{"compound": "β-Si3N4(0001) with 6.0 × 10¹⁴ cm⁻² OH and 6.0 × 10¹⁴ cm⁻² NH", "system": "reaction O-H* + Ru(acac)2(CO)2 → O-Ru(acac)(CO)2* + Hacac (Ru(acac)2(CO)2 = bis(acetylacetonato)dicarbonylruthenium), 1.50 nm² periodic slab model", "method": "optB88-vdW//r2SCAN+rVV10", "remark": "r2SCAN+rVV10 missed its lab check on barriers; the saddle may be that of another motion; the slab has a lower form", "activation barrier from the adsorbed state [eV]": 1.13, "transition-state energy referenced to the reactants at infinite separation [eV]": 0.05}
{"compound": "H-terminated Si0.5Ge0.5(100)-(2×1) (one H per dimer atom)", "system": "reaction Ge-H* + PCl3 → Ge-Cl* + PHCl2, 1.22 nm² periodic slab model", "method": "optB88-vdW//r2SCAN+rVV10", "remark": "r2SCAN+rVV10 missed its lab check on barriers; a lower path may exist; one random arrangement of the alloy", "activation barrier from the adsorbed state [eV]": 1.07, "transition-state energy referenced to the reactants at infinite separation [eV]": 0.64}
{"compound": "amorphous SiO2 surface with an OH density of 4.1 nm⁻²", "system": "etch step (*O)3Si(OH) + HF(g) + HF(g) → (*O)2SiF(OH) + *OH + HF(g) (HF breaking the Si-O back bond, with a second HF as the proton's relay), starting geometry around one Si atom: Si-O bonds of 1.59, 1.61, 1.64 and 1.65 Å, in a cell of 1.45 nm²", "method": "r2SCAN+rVV10", "remark": "this method missed its lab check on barriers; one patch of a glass that a learned potential made; one site of one small amorphous model; the saddle covers only part of the step; the surface is metastable, as it has a lower form", "activation energy from the adsorbed state [eV]": 1.11, "energy of the TS referenced to the separated reactants [eV]": -0.22, "activation energy of the reverse reaction, measured from the adsorbed products [eV]": 0.34}
{"compound": "clean TiN(100) surface", "system": "reaction [C4H9S]* + Ru(EtCp)(dmpd) → dmpd* + [C4H9S]Ru(EtCp) (Ru(EtCp)(dmpd) = (2,4-dimethylpentadienyl)(ethylcyclopentadienyl)ruthenium) at a full inhibitor layer of butanethiol (bound by BuSH → C4H9S* + ½ H2; 5.6 per nm²), less one molecule per cell,, 1.78 nm² periodic slab model", "method": "optB88-vdW//r2SCAN+rVV10", "remark": "not checked against measurements; from a constrained structure, not a true saddle; its electronic state is in doubt; the reference layer relaxed to a lower form", "activation barrier from the adsorbed state [eV]": 5.86}
{"compound": "Si(100)-(2×1), with one H on each dimer atom", "system": "reaction Si-H* + MoCp2H2 → Si-MoH(C5H5)2* + H2 (MoCp2H2 = bis(cyclopentadienyl)dihydridomolybdenum), 1.18 nm² cell", "method": "rev-vdW-DF2//r2SCAN+rVV10", "remark": "r2SCAN+rVV10 missed its lab check on barriers", "activation barrier from the adsorbed state [eV]": 1.62, "transition-state energy referenced to the reactants at infinite separation [eV]": 1.14}
{"compound": "clean Ge(001) 2×1", "system": "reaction AsH2C(CH3)3(g) → AsHC(CH3)3* + H* (dissociative adsorption) at neighbouring atoms of two dimers in one row (bare Ge and bare Ge), 2.56 nm² simulation cell", "method": "RPBE//r2SCAN+rVV10", "remark": "r2SCAN+rVV10 missed its lab check on barriers", "activation energy from the adsorbed state [eV]": 0.67, "apparent barrier referenced to separated reactants [eV]": 0.42, "reverse barrier [eV]": 0.80}
{"compound": "otherwise hydrogen-covered (000-1) face of 4H-SiC with bilayer steps", "system": "reaction H2O(g) → OH* + H* (dissociative adsorption; OH goes to the Si atom and H to the C atom) at an atom of a step's edge and a top atom bonded to it (bare Si and bare C), 2.62 nm² simulation cell", "method": "ωB97M-V//r2SCAN+rVV10", "remark": "r2SCAN+rVV10 missed its lab check on barriers", "activation energy from the adsorbed state [eV]": 0.20, "apparent barrier referenced to separated reactants [eV]": -0.83, "reverse barrier [eV]": 3.13}
{"compound": "amorphous HfO2 surface with an OH density of 6.7 nm⁻²", "system": "reaction C2H5O* + H2 → EtOH + H* at a full inhibitor layer of ethanol (bound by EtOH + OH* → C2H5O* + H2O; 5.9 per nm²), 1.19 nm² periodic slab model", "method": "optB88-vdW//r2SCAN+rVV10", "remark": "r2SCAN+rVV10 missed its lab check on layers' densities and losses; one patch of a glass that a learned potential made; the reference surface relaxed to a lower form", "activation barrier from the adsorbed state [eV]": 1.25, "transition-state energy referenced to the reactants at infinite separation [eV]": 1.11, "reaction energy before product desorption, relative to the separated reactants [eV]": 1.00, "reaction energy from the separated reactants to the separated products [eV]": 1.73, "energy cost of desorbing the volatile by-product [eV]": 0.73}
{"compound": "fluorinated monoclinic ZrO2(-111), with 18.0 F per nm²", "system": "ligand transfer F* + AlCl(CH3)2 → Cl* + AlF(CH3)2, which hands Cl to a top Zr atom (originally bonded to 5 F and 3 O), 1.33 nm² cell", "method": "r2SCAN+rVV10", "remark": "this method missed its lab check on barriers; a higher saddle may lie on the way; the barrier may be largely the molecule's release from another site; the starting site has a lower form; the surface is metastable, as it has a lower form", "activation energy from the adsorbed state [eV]": 0.79, "energy of the TS referenced to the separated reactants [eV]": -0.67, "activation energy of the reverse reaction, measured from the adsorbed products [eV]": 0.75}
{"compound": "otherwise H-covered GaN(0001)", "system": "reaction Ga(CH3)3(g) + NH2* → NH(Ga(CH3)2)* + CH4(g) (exchange with a surface group; the two bonds swap partners) at a surface Ga atom, H on three top atoms in four, a neighbouring Ga bears H, 1.05 nm² cell", "method": "rev-vdW-DF2//r2SCAN+rVV10", "remark": "not checked against measurements; other bonds change too; the surface rearranged as it relaxed", "activation barrier from the start of the path [eV]": 2.18, "apparent barrier referenced to separated reactants [eV]": 0.46, "reverse reaction barrier relative to the adsorbed product state [eV]": 1.35}
{"compound": "Mo(110) with 3.6 F/nm² on the terrace", "system": "etch step *MoOF + *F → MoOF2(g) (the Mo is an adatom, and takes F from the terrace), in-plane supercell area: 1.12 nm2", "method": "rev-vdW-DF2//r2SCAN+rVV10", "remark": "not checked against measurements; a higher saddle may lie on the way; a lower path may exist", "activation energy barrier [eV]": 0.71, "activation energy of the reverse reaction, measured from the adsorbed products [eV]": 0.02}
{"compound": "amorphous Al2O3 surface with an OH density of 7.2 nm⁻²", "system": "reaction O-H* + hexyne → O-(hexyne·H)* (hexyne = 3-hexyne), 1.11 nm² periodic slab model", "method": "optB88-vdW//r2SCAN+rVV10", "remark": "r2SCAN+rVV10 missed its lab check on barriers; a lower path may exist; includes a surface proton's move; one patch of a glass that a learned potential made; the slab has a lower form", "activation barrier from the adsorbed state [eV]": 1.69}
{"compound": "(110)-oriented rutile TiO2 with a bare surface", "system": "etch step Br2(g) → Br (on 1 O) + Br (on 1 Ti) (Br2 breaking its Br-Br bond), in-plane supercell area: 1.15 nm2", "method": "rev-vdW-DF2//r2SCAN+rVV10", "remark": "not checked against measurements; sensitive to the slab's thickness", "activation energy from the adsorbed state [eV]": 0.89, "energy of the TS referenced to the separated reactants [eV]": 0.33, "reverse barrier [eV]": 0.56, "maximum energy climb along the reaction path, from any state to a later one [eV]": 0.89}
{"compound": "BPSG with an atomic ratio B:P:Si = 3:2:14 (modeled as Si28B6P4O75)", "system": "reaction Si-O + NH3 → Si-NH2 + H-O of one molecule with one Si-O bond, at one 1.66 Å bond selected for a low transition-state energy, attacked Si coordinated by 4 O, leaving O by 1 P and 1 Si, Si–O–P angle 123°", "method": "r2SCAN+rVV10", "remark": "barely checked against measurements; the glass is a bond-switching model; other bonds change too; probably about 0.2 eV too low, to judge by coupled cluster on molecules", "energy barrier relative to the most stable pre-reaction complex at the bond [eV]": 0.82}
{"compound": "clean (0001) surface of ruthenium", "system": "reaction Mo(NMe2)4 → Mo(NMe2)3* + NMe2* (Mo(NMe2)4 = tetrakis(dimethylamido)molybdenum), 1.01 nm² periodic slab model", "method": "RPBE//r2SCAN+rVV10", "remark": "r2SCAN+rVV10 missed its lab check on barriers; a structure isn't fully relaxed; crowded by its periodic images; the path was followed in a higher electronic state", "activation barrier from the adsorbed state [eV]": 0.38, "transition-state energy referenced to the reactants at infinite separation [eV]": 0.41}